| Crystal | Symmetry | System | Functional | Highest spin moment of any atom [μ_B] |
|---|---|---|---|---|
| Gd2O2Se | P-3m1 | (10-11) surface, 6.0 Å film | PBEsol | 6.756 |
| CdMnTe2 | Cm | - | r2SCAN | 4.311 |
| hexagonal Gd2O3 | P-3m1 | (0001) surface, 5.8 Å film | PBEsol | 6.877 |
| TiBr3 | P-1 | two-dimensional crystal, number of layers: 1 | LDA | 1.059 |